Computed values

DFT-r2SCAN run on TlIn5S8 [C2/m] (remark: the crystal is unstable) finished: energy required to release solid S = 0.82 eV/atom
rev-vdW-DF2 run on Na2ZrS3 [C2/m] finished: energy required to release solid S = 2.34 eV/atom, weight loss as sulfur in the first decomposition step = 13.7 %
DFT-r2SCAN run on LiSc5S8 [P-1] (remark: the crystal is unstable) finished: energy required to release solid S = 1.89 eV/atom
DFT-r2SCAN run on Rb2Lu3SbS4 [R-3m] finished: energy required to release solid S = 4.16 eV/atom, weight loss as sulfur in the first decomposition step = 4.5 %
r²SCAN+rVV10 run on Li2HfS3 [C2/m] finished: energy required to release solid S = 2.47 eV/atom, weight loss as sulfur in the first decomposition step = 11.1 %
DFT-r2SCAN run on KNbS2 [P63/mmc] finished: energy required to release solid S = 2.42 eV/atom, weight loss as sulfur in the first decomposition step = 4.1 %